crystal  system  theory  remark  result
the aqueous cleavage of the Si-O bond of Si(CH3)2(OH)-OSi(OH)3 (a cluster model of a low-k organosilicate) by HF2⁻ with NH4⁺  3 further explicit waters, etchant at 1 mol/L, its parts already together, associative path  ωB97M-V/C-PCM//B3LYP-D4  this method missed its lab check  overall free-energy barrier ΔG‡ (25 °C, largest climb from the reactants or any earlier minimum) 71.0 kJ/mol; lg(k/s⁻¹) per bond from Eyring theory at 25 °C and c(preassociated etchant) = 1 mol/L 0.3
aqueous cleavage of the Si-O bond of Si(OSi(OH)3)2(OH)-OSi(OH)3 (a cluster model of SiO2) by water (helped by H3PO4)  3 further explicit waters, etchant at 1 mol/L, associative path  ωB97M-V/SMD//B3LYP-D4  this method missed its lab check  overall free-energy barrier ΔG‡ (25 °C, largest climb from the reactants or any earlier minimum) 80.6 kJ/mol; base-10 logarithm of the per-bond Eyring rate in s⁻¹ at 25 °C and an etchant concentration of 1 mol L⁻¹ -1.3; log_10 of the second-order transition-state theory rate constant per bond in M⁻¹ s⁻¹ (25 °C, dilute limit) -1.3
the aqueous cleavage of the Si-N bond of Si(NH2)3-N(CH3)SiH3 (a cluster model of SiCN) by H3PO4  3 further explicit waters, etchant at 1 mol/L, associative path  ωB97M-V/SMD//B3LYP-D4  this method missed its lab check; probably overstates the barrier, as another protonated group would leave first; ωB97M-V's Si-N barriers are far below those from measured etch rates  Gibbs free energy barrier at 25 °C (largest rise from the reactants or any preceding minimum, including off-path minima) 62.2 kJ/mol; base-10 logarithm of the per-bond Eyring rate in s⁻¹ at 25 °C and an etchant concentration of 1 mol L⁻¹ 1.9
the aqueous cleavage of the Zr-O bond of ZrF3-OZr(OH)3 (a cluster model of ZrO2) by H3PO4  3 further explicit waters, etchant at 1 mol/L, a second alternative to the lowest path found, a path on which the metal first binds the new group  ωB97M-V/C-PCM//B3LYP-D4  this method missed its lab check; the metal has fewer neighbors than in many solids, so may react far more easily than its film; the metal may hold too few waters; ωB97M-V's barriers on metals are below measured ones; forms with a further bridge, which can be much lower, were left out  overall free-energy barrier ΔG‡ (25 °C, largest climb from the reactants or any earlier minimum) 71.8 kJ/mol